First-principles data

- monoclinic RbHg₅Br₁₁ (C2/m): r2SCAN+rVV10 hole density of states mass 7.2 m_e, effective density of valence states at 300 K 4.8e+20 per cm³, distance to the next valence band 0.00 eV
- NbOF3 (Cmcm): r2SCAN+rVV10 hole density of states mass 3.2 m_e, effective density of valence states at 300 K 1.5e+20 per cm³, distance to the next valence band 0.40 eV
- monoclinic BaAs₂F₈ (C2/m): r2SCAN+rVV10 hole density of states mass 5.9 m_e, effective density of valence states at 300 K 3.6e+20 per cm³, distance to the next valence band 0.18 eV
- monoclinic NpGeI₆ (C2/m): r2SCAN+rVV10 hole density of states mass 1.4 m_e, effective density of valence states at 300 K 4.1e+19 per cm³, distance to the next valence band of its spin 0.26 eV
- orthorhombic ordered Hf₀.₅Zr₀.₅NI (Pmm2): r2SCAN+rVV10 hole density of states mass 0.69 m_e, effective density of valence states at 300 K 1.4e+19 per cm³, distance to the next valence band 0.17 eV
- monoclinic ZrGeF₆ (P2/c): r2SCAN+rVV10 hole density of states mass 2.8 m_e, effective density of valence states at 300 K 1.2e+20 per cm³, distance to the next valence band 0.27 eV
- orthorhombic LiSb₂F₇ (Pnma): r2SCAN+rVV10 hole density of states mass 7.6 m_e, effective density of valence states at 300 K 5.2e+20 per cm³, distance to the next valence band 0.00 eV
- InSeBr (C2/m): r2SCAN+rVV10 hole density of states mass 3.9 m_e, effective density of valence states at 300 K 2e+20 per cm³, distance to the next valence band 0.54 eV
- monoclinic Sn₂TeSe₆ (C2/m): r2SCAN+rVV10 hole density of states mass 1.1 m_e, effective density of valence states at 300 K 2.8e+19 per cm³, distance to the next valence band 0.58 eV
- Co(H2PO2)Cl·H2O (Pbca): r2SCAN+U+rVV10 hole density of states mass 7.9 m_e, effective density of valence states at 300 K 5.6e+20 per cm³, distance to the next valence band of its spin 0.00 eV
- GeN2I2 (C2/m): r2SCAN+rVV10 hole density of states mass 7.0 m_e, effective density of valence states at 300 K 4.6e+20 per cm³, distance to the next valence band 0.84 eV
- CoSb2O3I2 (P-1): r2SCAN+U+rVV10 hole density of states mass 2.1 m_e, effective density of valence states at 300 K 7.4e+19 per cm³, distance to the next valence band of its spin 0.04 eV
- monoclinic Cu₃(SeO₃)₂Br₂ (C2/m): r2SCAN+rVV10 hole density of states mass 7.7 m_e, effective density of valence states at 300 K 5.4e+20 per cm³, distance to the next valence band of its spin 0.00 eV
- monoclinic AuScTe₂ (P2₁/c): r2SCAN+rVV10 hole density of states mass 0.84 m_e, effective density of valence states at 300 K 1.9e+19 per cm³, distance to the next valence band 0.06 eV
- Bi2IrSe4Cl (C2/m): r2SCAN+rVV10 hole density of states mass 2.2 m_e, effective density of valence states at 300 K 8e+19 per cm³, distance to the next valence band 0.27 eV
- orthorhombic InGaS₃ (Cmc2₁): r2SCAN+rVV10 hole density of states mass 3.7 m_e, effective density of valence states at 300 K 1.8e+20 per cm³, distance to the next valence band 0.02 eV